First-principles data

compound & symmetry & method & result \\
\hline
SrYAu2Ge2 & P-3m1 & r2SCAN & ε$_{2}$ at 0.5 eV excluding the intraband (Drude) term 25; ε$_{2}$ at 0.75 eV excluding the intraband (Drude) term 20; ε$_{2}$ at 1 eV excluding the intraband (Drude) term 34; ε$_{2}$ at 1.25 eV excluding the intraband (Drude) term 31; ε$_{2}$ at 1.5 eV excluding the intraband (Drude) term 29; ε$_{2}$ at 2 eV excluding the intraband (Drude) term 10 \\
Co$_{5}$Fe$_{3}$ & Im-3m, no. 229 & r2SCAN & ε$_{2}$ at 0.5 eV excluding the intraband (Drude) term 20; ε$_{2}$ at 0.75 eV excluding the intraband (Drude) term 23; ε$_{2}$ at 1 eV excluding the intraband (Drude) term 9.9; ε$_{2}$ at 1.25 eV excluding the intraband (Drude) term 10; ε$_{2}$ at 1.5 eV excluding the intraband (Drude) term 13; ε$_{2}$ at 2 eV excluding the intraband (Drude) term 16 \\
Sn$_{4}$Ga$_{2}$Ca$_{3}$ & C2/m, no. 12 & r2SCAN & ε$_{2}$ at 3 eV excluding the intraband (Drude) term 19; ε$_{2}$ at 5 eV excluding the intraband (Drude) term 5.6 \\
AlScY$_{2}$N & P4/mmm, no. 123 & r2SCAN & ε$_{2}$ at 0.5 eV excluding the intraband (Drude) term 0.04; ε$_{2}$ at 0.75 eV excluding the intraband (Drude) term 1.4; ε$_{2}$ at 1 eV excluding the intraband (Drude) term 2.9; ε$_{2}$ at 1.25 eV excluding the intraband (Drude) term 11; ε$_{2}$ at 1.5 eV excluding the intraband (Drude) term 21; ε$_{2}$ at 2 eV excluding the intraband (Drude) term 26 \\
SrCo3B2 & P6/mmm & r2SCAN & ε$_{2}$ at 3 eV excluding the intraband (Drude) term 12; ε$_{2}$ at 5 eV excluding the intraband (Drude) term 5.9 \\
GaZn$_{2}$Ni$_{5}$ & I4/mmm, no. 139 & r2SCAN & ε$_{2}$ at 3 eV excluding the intraband (Drude) term 8.2; ε$_{2}$ at 5 eV excluding the intraband (Drude) term 9.4 \\
Fe6AlSn & P4/mmm & r2SCAN & ε$_{2}$ at 0.5 eV excluding the intraband (Drude) term 50; ε$_{2}$ at 0.75 eV excluding the intraband (Drude) term 30; ε$_{2}$ at 1 eV excluding the intraband (Drude) term 18; ε$_{2}$ at 1.25 eV excluding the intraband (Drude) term 19; ε$_{2}$ at 1.5 eV excluding the intraband (Drude) term 17; ε$_{2}$ at 2 eV excluding the intraband (Drude) term 15 \\
Ni$_{3}$Mn$_{2}$As & R-3m, no. 166 & r2SCAN & ε$_{2}$ at 3 eV excluding the intraband (Drude) term 14; ε$_{2}$ at 5 eV excluding the intraband (Drude) term 6.8 \\
Rh$_{4}$Sc$_{3}$Ge & P4/mmm, no. 123 & r2SCAN & ε$_{2}$ at 0.5 eV excluding the intraband (Drude) term 42; ε$_{2}$ at 0.75 eV excluding the intraband (Drude) term 31; ε$_{2}$ at 1 eV excluding the intraband (Drude) term 37; ε$_{2}$ at 1.25 eV excluding the intraband (Drude) term 33; ε$_{2}$ at 1.5 eV excluding the intraband (Drude) term 22; ε$_{2}$ at 2 eV excluding the intraband (Drude) term 13 \\
HoTe3 & Cmcm & r2SCAN+rVV10 & ε$_{2}$ at 3 eV excluding the intraband (Drude) term 7.7; ε$_{2}$ at 5 eV excluding the intraband (Drude) term 11 \\
Zn$_{3}$Cu$_{4}$Ni & Immm, no. 71 & r2SCAN & ε$_{2}$ at 0.5 eV excluding the intraband (Drude) term 81; ε$_{2}$ at 0.75 eV excluding the intraband (Drude) term 39; ε$_{2}$ at 1 eV excluding the intraband (Drude) term 29; ε$_{2}$ at 1.25 eV excluding the intraband (Drude) term 21; ε$_{2}$ at 1.5 eV excluding the intraband (Drude) term 14; ε$_{2}$ at 2 eV excluding the intraband (Drude) term 12 \\
Ga$_{12}$ZnAg$_{3}$ & P4/mmm, no. 123 & r2SCAN & ε$_{2}$ at 3 eV excluding the intraband (Drude) term 6.7; ε$_{2}$ at 5 eV excluding the intraband (Drude) term 2.1 \\
Al$_{11}$RuSr & C2/m, no. 12 & r2SCAN & ε$_{2}$ at 0.5 eV excluding the intraband (Drude) term 112; ε$_{2}$ at 0.75 eV excluding the intraband (Drude) term 79; ε$_{2}$ at 1 eV excluding the intraband (Drude) term 63; ε$_{2}$ at 1.25 eV excluding the intraband (Drude) term 49; ε$_{2}$ at 1.5 eV excluding the intraband (Drude) term 39; ε$_{2}$ at 2 eV excluding the intraband (Drude) term 31 \\
Ru$_{2}$ScSi & P4/mmm, no. 123 & r2SCAN & ε$_{2}$ at 3 eV excluding the intraband (Drude) term 14; ε$_{2}$ at 5 eV excluding the intraband (Drude) term 17 \\
Cu$_{10}$Si$_{3}$ & P6$_{3}$/m, no. 176 & r2SCAN & ε$_{2}$ at 0.5 eV excluding the intraband (Drude) term 55; ε$_{2}$ at 0.75 eV excluding the intraband (Drude) term 25; ε$_{2}$ at 1 eV excluding the intraband (Drude) term 14; ε$_{2}$ at 1.25 eV excluding the intraband (Drude) term 13; ε$_{2}$ at 1.5 eV excluding the intraband (Drude) term 22; ε$_{2}$ at 2 eV excluding the intraband (Drude) term 26 \\
Au$_{2}$Pd$_{4}$La & I4/mmm, no. 139 & r2SCAN & ε$_{2}$ at 3 eV excluding the intraband (Drude) term 15; ε$_{2}$ at 5 eV excluding the intraband (Drude) term 6.6 \\
Bi$_{2}$TbLi$_{3}$ & P-3m1, no. 164 & r2SCAN & ε$_{2}$ at 0.5 eV excluding the intraband (Drude) term 0.19; ε$_{2}$ at 0.75 eV excluding the intraband (Drude) term 0.05; ε$_{2}$ at 1 eV excluding the intraband (Drude) term 0.62; ε$_{2}$ at 1.25 eV excluding the intraband (Drude) term 5.9; ε$_{2}$ at 1.5 eV excluding the intraband (Drude) term 13; ε$_{2}$ at 2 eV excluding the intraband (Drude) term 16 \\
Ni3Zn2Ga & P-3m1 & r2SCAN & ε$_{2}$ at 3 eV excluding the intraband (Drude) term 4.9; ε$_{2}$ at 5 eV excluding the intraband (Drude) term 7.4 \\
ZnRh$_{4}$Hf$_{2}$Mg & R-3m, no. 166 & r2SCAN & ε$_{2}$ at 0.5 eV excluding the intraband (Drude) term 70; ε$_{2}$ at 0.75 eV excluding the intraband (Drude) term 62; ε$_{2}$ at 1 eV excluding the intraband (Drude) term 52; ε$_{2}$ at 1.25 eV excluding the intraband (Drude) term 41; ε$_{2}$ at 1.5 eV excluding the intraband (Drude) term 26; ε$_{2}$ at 2 eV excluding the intraband (Drude) term 11 \\
Ca2PdSn & Amm2 & r2SCAN & ε$_{2}$ at 3 eV excluding the intraband (Drude) term 6.7; ε$_{2}$ at 5 eV excluding the intraband (Drude) term 4.8 \\
AuCuCa & P-6m2, no. 187 & r2SCAN & ε$_{2}$ at 0.5 eV excluding the intraband (Drude) term 38; ε$_{2}$ at 0.75 eV excluding the intraband (Drude) term 7.9; ε$_{2}$ at 1 eV excluding the intraband (Drude) term 3.6; ε$_{2}$ at 1.25 eV excluding the intraband (Drude) term 6.9; ε$_{2}$ at 1.5 eV excluding the intraband (Drude) term 19; ε$_{2}$ at 2 eV excluding the intraband (Drude) term 7.1 \\
ZnRhZrMg & F-43m, no. 216 & r2SCAN & ε$_{2}$ at 0.5 eV excluding the intraband (Drude) term 59; ε$_{2}$ at 0.75 eV excluding the intraband (Drude) term 27; ε$_{2}$ at 1 eV excluding the intraband (Drude) term 25; ε$_{2}$ at 1.25 eV excluding the intraband (Drude) term 22; ε$_{2}$ at 1.5 eV excluding the intraband (Drude) term 15; ε$_{2}$ at 2 eV excluding the intraband (Drude) term 15 \\
Pt2Cu5Au2 & C2/m & r2SCAN & ε$_{2}$ at 0.5 eV excluding the intraband (Drude) term 79; ε$_{2}$ at 0.75 eV excluding the intraband (Drude) term 44; ε$_{2}$ at 1 eV excluding the intraband (Drude) term 28; ε$_{2}$ at 1.25 eV excluding the intraband (Drude) term 24; ε$_{2}$ at 1.5 eV excluding the intraband (Drude) term 21; ε$_{2}$ at 2 eV excluding the intraband (Drude) term 16 \\
Sn$_{3}$Ir$_{2}$ & C2/c, no. 15 & r2SCAN & ε$_{2}$ at 3 eV excluding the intraband (Drude) term 16; ε$_{2}$ at 5 eV excluding the intraband (Drude) term 12 \\